Calculated properties

rev-vdW-DF2 predicts that the band of the bend of OH bonded to two Zr (the 4th highest in wavenumber of 4 such; one mode per cell) at the reacting site after the step O-H* + MoO2Cl2 → O-MoO2Cl* + HCl on hydroxylated m-ZrO2(001) with 7.5 bridging OH/nm² (1.1 nm² cell) (remark: such values missed their lab check in r2SCAN+rVV10; the product may have lower forms; less sure, as it couples to atoms that were held) has a ν̃_harm of 620 cm⁻¹.
optB88-vdW on rev-vdW-DF2 geometries predicts that an ordered monolayer of the phosphonic acid C6H6F9O3P (R-PO(OH)2 → RPO3H* + ½ H2, R = 1H,1H,2H,2H-perfluorohexyl) on pristine (111) facet of Ir (2.62 molecules per nm², 1 per cell) (remark: not checked against measurements; noisy by about 0.05 eV) has a φ (uncoated substrate) of 5.77 eV.
harmonic transition-state theory on optB88-vdW//rev-vdW-DF2 gives the reaction Ni(CH2CHCH2)(Cp)* → Ni(Cp)* + CH2CHCH2* on Al/Ni-terminated NiAl(110) precovered with 5.3 CH3 per nm² (0.94 nm² cell) (remark: the same calculation in rev-vdW-DF2 missed its lab check on clean surfaces' barriers; DFT didn't follow the whole path; may be too fast, as any rise to the separated fragments isn't counted) a log10 of the forward rate constant in s⁻¹ at 200 °C of 1.4, a log10 of the forward rate constant in s⁻¹ at 300 °C of 3.4, a log10 of the forward rate constant in s⁻¹ at 400 °C of 4.8 and a log₁₀ of the reaction probability per gas-surface collision at 300 °C, without blocking by the layer of -6.5.
optB88-vdW//rev-vdW-DF2 predicts that SiI2OCH3(ads) → SiIOCH3(ads) + I(ads) on HfSi(210) (Si termination, b < c < a setting) (remark: not checked against measurements) has a ΔE_r (each adsorbed species calculated separately) of -0.24 eV.
PW6B95-D3(BJ)//ωB97X-D3(BJ) predicts that the gas-phase proton-transfer reaction GeHF3 + HF → GeF4 + H2 (remark: the same calculation in ωB97M-V missed its lab check on activation energies) has an activation enthalpy ΔH‡ at 298 K for the singlet pathway from isolated reactants of 152.8 kJ/mol.
r2SCAN on r2SCAN+rVV10 geometries predicts that an O atom (in C2H3O2; bonded to C, and to In of the surface) of reacted acetic acid (split into C2H3O2 (on In) and H (on O)) on hydroxylated cubic bixbyite In2O3(111) (3.4 bridging OH/nm²) (coverage 0.56 per nm²) (remark: other products may be lower) has a ground-state QTAIM charge of O of -1.28 e, a final-state Bader charge of O, including the core-hole charge of -0.74 e and an adsorbate Bader electron gain in the core-hole state (overstates charge transfer) of 0.18.
r2SCAN+rVV10 predicts that the Wulff shape of α-PbO2-type (Pbcn) GeO2 (bare, built from the faces (001), (100), (110)) (remark: not checked against measurements) has a (110) facet area fraction of 65 %, a (001) facet area fraction of 33 % and a (100) facet area fraction of 2 %.
rev-vdW-DF2 on r2SCAN+rVV10 geometries predicts that the reaction Ti-O + HF → Ti-F + H-O of one molecule with one Ti-O bond in amorphous SrTiO3 (at one 1.79 Å bond picked for a low transition state, with the attacked Ti bonded to 5 O, and the leaving O to 2 Ti and 1 Sr at angles of 106° and 157° to the bond) (remark: the same calculation in r2SCAN+rVV10 missed its lab check on reaction energies; a learned potential made the glass; other bonds change too; the search is unsure in glasses with a metal; the molecule falls apart with no barrier; the attacked bond doesn't fully break) has a Δ_rE relative to the infinitely separated molecule and glass, negative if exoergic of -1.40 eV.
HSE06 gives Al_C in 4H-SiC (on the quasi-cubic site of C, net spin 1 μB at charge +4 and 2 μB at charge +3) (remark: it has rearranged away from the named sites; the spin is unsure; such energies were too low in their lab check) an E_em^vert (e⁻ capture, initial q = +4) of 1.71 eV and an E_abs for hole photoemission to the valence band from q = +4 (vertical) of 1.43 eV.
rev-vdW-DF2 predicts that the step in which adsorbed Cu(dmap)2 gives adsorbed Cu(CH3N(CH3)CH2CH(CH2)O)(dmap) and adsorbed H on Al-terminated θ-CuAl2(001) precovered by 2.7 C2H5 per square nanometre (1.83 nm² cell, dmap: 1-dimethylamino-2-propoxide) (remark: this method missed its lab check on clean surfaces' barriers; the surface itself rearranges; an adsorbed state may be short-lived) has an E_a from the adsorbed reactant of 1.55 eV.
r2SCAN on r2SCAN+rVV10 geometries predicts that a C atom (bonded to 3 H and N; one of 2 alike) of intact adsorbed HNMe2 on amorphous SiO2 bearing 4.1 fluorine atoms per square nanometer (coverage 0.69 per nm²) (remark: one small patch, and a learned potential made the glass; the surface is metastable, as it has a lower form) has a ground-state QTAIM charge of C of 0.30 e, a final-state Bader charge of C, including the core-hole charge of -0.79 e, an adsorbate Bader electron gain in the core-hole state (overstates charge transfer) of 0.09 and a max–min spread in initial-state C 1s chemical shifts among like atoms of 0.15 eV.
PBEsol (partly with r2SCAN force constants) + T-matrix and Boltzmann transport gives Si_i in cubic BN (charge +2, no free-carrier scattering, 1e20 defects/cm³) (remark: the same calculation in r2SCAN missed its lab check on dopants that give free carriers; the defect's scattering is probably a little low; from a small supercell, whose images affect the defect strongly) a lattice thermal conductivity at room temperature with defect scattering from force-constant changes only (defect mass neglected) of 255 W m-1 K-1.
HISS gives an O dangling bond (backed by one Si) with added CH3 near the interface of SiO2 on Si(001) (model 2) (3.8 Å into the amorphous SiO2 from interface 2) (remark: one site in one model; shallow levels aren't counted; a lower structure may be missing) a stable defect charge state q from VBM to CBM of Si of 0.00 e.
LDA on PBEsol geometries gives randomly distributed substitutional Ta on Rh sites in cubic Rh (space group Fm-3m) (12.0 per 100 lattice sites) a N(E_F) of 1.1 states/(eV atom).
PBEsol on HSE06 geometries gives the (Al_Hf + Ta_Hf) complex in HfZrO4 (hafnium zirconium oxide) (space group Pc) (polar orthorhombic phase, Hf and Zr in alternate (001) planes, charge -1, spin 1/2, about C1 symmetry, nucleus: O with 1 Al at 2.05 Å, 2 Zr at 2.15 to 2.31 Å and 1 Ta at 2.26 Å, 2.26 Å from the atom with the most spin) a ¹⁷O hyperfine coupling (A_xx + A_yy + A_zz)/3 of 0.79 MHz, a ¹⁷O anisotropic HFCC A_aniso (A∥ = A_iso + 2A_aniso) of -3.80 MHz, a ¹⁷O C_Q of -1.19 MHz and an atomic spin population (Voronoi partitioning) of 0.038 electrons.
r2SCAN+rVV10 gives a supported aluminum cluster of 4 atoms on uncovered CoSi2(111) (Si-Co-Si trilayer-terminated) (unreacted with the surface) (remark: this method missed its lab check; the flat form isn't level) an energy of the heaped or upright form relative to the flat-lying form of 2.34 eV.
PBEsol on r2SCAN geometries predicts that vacancy-assisted zirconium migration in hexagonal TaB2 (tantalum boride) (space group P6/mmm) (on Ta's site, paired with a vacancy of Ta) (remark: not checked against measurements; activation energies built on it missed their lab check) has a migration barrier within the (001) plane of 6.53 eV, an upper bound on the barrier to 3D long-range migration, E_m of 9.59 eV and a peak energy of the highest impurity–vacancy exchange step, measured from the most strongly bound impurity–vacancy pair of 6.53 eV.
BEEF-vdW on rev-vdW-DF2 geometries gives an ordered monolayer of the amine C10H6F17N (R-NH2 → RNH2*, R = 1H,1H,2H,2H-perfluorodecyl) on pristine (111) facet of Al (2.42 molecules per nm², 1 per cell) (remark: this kind of calculation missed its lab check; such changes were mostly too negative; a thicker slab binds a little more weakly) a work function change upon coating of -1.15 eV.
r2SCAN gives the (Mg_Hf + S_O) complex in monoclinic HfO2 (space group P2_1/c) (in its lowest form at each charge) (remark: not checked against measurements) a V_rel (q = -2, E_F = VBM) of 8.0 Å^3, a ΔV_rel (q = -2, E_F = E_C) of 6.3 Å^3, a formation energy shift per percent of tensile biaxial (001) strain, q = -2, at E_F = E_V of -257 meV/% and a strain derivative of the defect formation energy under uniaxial tension along [100], charge state -2, Fermi level at the VBM of -104 meV/%.
rev-vdW-DF2 predicts that the reaction MoH2Cp2* → MoH2(Cp)* + (Cp)* on Mo(110) precovered with 1.1 (Cp) per nm² (1.75 nm² cell) (remark: this method missed its lab check on clean surfaces' barriers; an adsorbate's ring lies on the surface, and has nearly left its metal; it may split as it lands) has an E_a from the adsorbed reactant of 0.20 eV.
RPBE on r2SCAN+rVV10 geometries gives single Mn atom on freestanding 1T-SnS2 monolayer with two S vacancies at nearest sites on opposite faces (remark: the same calculation in r2SCAN+rVV10 missed its lab check; a lower state that displaces an atom of the sheet isn't counted) an energy at the most stable site relative to an adatom on the pristine sheet of -0.46 eV.
r2SCAN+rVV10 predicts that the etch step (*Ge)3GeH + N2O(g) → (*Ge)2GeH-O-*Ge + N2(g) (N2O inserting O into the Ge-Ge back bond) on Ge(111) surface with each topmost Ge atom bonded to one H atom (1.25 nm² cell) (remark: not checked against measurements) has an adsorption energy of the pre-reaction complex (negative if exothermic) of -0.15 eV, an E(separated products) − E(separated reactants) of -2.14 eV, an energy change on forming the adsorbed products from the separated reactants of -2.23 eV and an energy required to desorb the volatile reaction product of 0.09 eV.
r2SCAN gives an O atom (of a hydroxyl; neighbours Ga at 1.88 Å (which has 4 O), Ga at 2.04 Å (3 O); H at 0.972 Å; 0.97 Å from the defect) at interstitial H (charge -1; as a hydroxyl; nearest metals Ga at 2.4 Å, Ga at 2.5 Å, In at 3.1 Å, Ga at 3.3 Å and Ga at 3.3 Å) in amorphous mixed oxide of indium, gallium and zinc in the atomic proportions 1:2:1 (remark: such values missed their lab check; a learned potential made the glass; metals trap two of the electrons, and in HSE06 such forms are almost never as stable as charge +1; includes a lasting rearrangement of the glass) a NQCC C_Q for ¹⁷O of -6.14 MHz and a quadrupolar asymmetry parameter η_Q of 0.84.
PBEsol ΔSCF on r2SCAN geometries predicts that a Zr atom (bonded to 5 O at 2.03 to 2.33 Å and 1 H at 2.11 Å; bonded to the added H; 3.0 Å into the orthorhombic Hf0.5Zr0.5O2 from the electrode's outer plane that the polarization points away from) at interstitial H (1.5 Å into the orthorhombic Hf0.5Zr0.5O2 from the electrode's outer plane that the polarization points away from) in a stack of metal–insulator–metal stack of o-Hf0.5Zr0.5O2 with W(001) as both electrodes (remark: atoms' shifts narrowly missed their lab check; one small model of the interface; without the defect, a final state screened by an electron from the metal, up to 1 eV under the poorly screened one; a final state screened by an electron from the metal, up to 1 eV under the poorly screened one) has a Zr 3d chemical shift relative to the same atom in the absence of the defect of 0.12 eV, an initial-state part of the defect-induced Zr 3d BE shift (same atom, with vs. without the defect) of 0.16 eV and a final-state (screening) contribution to the Zr 3d binding energy shift relative to the same atom in the defect-free structure of -0.04 eV.
HSE06 gives the (Fe_Ga + Li_Ga) complex in wurtzite GaN (charge 0, spin 5/2, about C1 symmetry, nucleus: Li with 4 N at 1.93 to 2.30 Å, part of the defect, 3.17 Å from the atom with the most spin) (remark: the ground state is unsure; may be spin-contaminated) a smallest-magnitude principal value of the ⁷Li hyperfine tensor of -0.07 MHz, an intermediate-magnitude principal value of the ⁷Li hyperfine tensor of 0.60 MHz and a largest-magnitude principal value of the ⁷Li hyperfine tensor of -1.97 MHz.
RPBE//r2SCAN+rVV10 predicts that initially bare Si0.5Ge0.5(100), with buckled dimers (p(2×2)), after adsorbing 8.2 Br per nm² (1.23 nm² cell) (remark: a rebuilt layer, which a real surface needn't reach; one random arrangement of the alloy; r2SCAN+rVV10 missed its lab check on level shifts) has a ΔE_vac vs. the unmodified surface (referenced to the potential deep in the slab) of 0.31 eV.
HSE06 predicts that O-vacancy defect near the interface of an amorphous ZrO2 film on amorphous Al2O3 (1.8 Å into the amorphous ZrO2 from interface 1) (remark: one site in one model; the glass itself may hold the carrier; this method missed its lab check) has a +1/0 CTL referenced to the VBM of amorphous ZrO2 of 4.55 eV.
r2SCAN predicts that Mn on B's site in cubic BAs (space group F-43m) has an unpaired-electron count n_unp at a net charge of +1 of 3, an unpaired-electron count n_unp at a net charge of 0 of 4, an unpaired-electron count n_unp at a net charge of -1 of 5, an on-site magnetic moment of Mn in the +1 charge state, integrated over the PAW sphere of 3.28 Bohr magnetons, an on-site magnetic moment of Mn in the 0 charge state, integrated over the PAW sphere of 3.56 Bohr magnetons and an on-site magnetic moment of Mn in the -1 charge state, integrated over the PAW sphere of 3.84 Bohr magnetons.
r2SCAN predicts that an O atom (bonded to 3 In and 1 Ga; 3.71 Å from the defect) at interstitial H (charge -1; as a hydroxyl; nearest metals Zn at 2.4 Å, Zn at 2.6 Å, Ga at 2.7 Å, In at 2.7 Å and In at 3.0 Å) in amorphous mixed oxide of indium, gallium and zinc in the atomic proportions 3:2:1 (remark: not checked against measurements; a learned potential made the glass; metals trap two of the electrons, and in HSE06 such forms are almost never as stable as charge +1; includes a lasting rearrangement of the glass; without the cell's charged background, about 0.2 eV higher per unit of positive charge; with the core hole its sign may differ) has a ΔE_B(O 1s, initial state) with respect to the pristine-film O average of -0.11 eV and an initial-state contribution to the O 1s binding energy shift, referenced to the same atom with no defect present of -0.26 eV.
r2SCAN+rVV10 predicts that layered hexagonal (held flat) Zn0.67Mg0.33O with Sr on 16.7% of the cation sites (stress-free, one quasi-random Zn24Mg16Sr8O48 cell) has an effective coordination of Zn atoms of 4.2, an average bond distance of Zn to its bonded neighbors of 2.037 Å, an effective coordination of Mg atoms of 4.5, an average bond distance of Mg to its bonded neighbors of 2.045 Å, an effective coordination of Sr atoms of 4.9 and an average bond distance of Sr to its bonded neighbors of 2.360 Å.
LAK on r2SCAN geometries predicts that an In atom (bonded to 5 O; 3.96 Å from the defect) at an O vacancy (charge 0; the missing O was bonded to 3 Ga; nearest metals Ga at 1.5 Å, Ga at 1.6 Å, Ga at 2.4 Å, In at 3.4 Å and Ga at 3.4 Å) in amorphous InGaO_x (In/Ga = 1/1) (remark: such values missed their lab check, which had only other elements; a learned potential made the glass; the sign means little, as η is near 1) has a ¹¹⁵In quadrupole coupling C_Q (eQV_zz/h) of 190 MHz.
optB88-vdW//rev-vdW-DF2 gives CH3NCH2* → CH3NCH* + H* on the Al-terminated Ni2Al3(10-11) surface (remark: the same calculation in rev-vdW-DF2 missed its lab check) an E_a from the adsorbed reactant of 0.68 eV and a TS energy vs. gas-phase reactant of -1.91 eV.